Computed values

Within GGA-PBEsol, ordered PdGe0.5Si0.5 in No. 26 is found to have a formation energy per atom of -0.6 eV per atom. Within GGA-PBE, ScZn3B in Pm-3m is found to have a formation energy per atom of 0.2 eV per atom. Within r²SCAN+rVV10, PbSiCSn in P3m1 (remark: doubtful: it includes the strain energy of another functional's geometry) is found to have a formation energy per atom of 0.3 eV per atom. Cu2GaScO4 in P-3m1 was studied in SevenNet-0+D3(BJ) (machine-learned potential), where its formation energy per atom equals -1.9 eV per atom.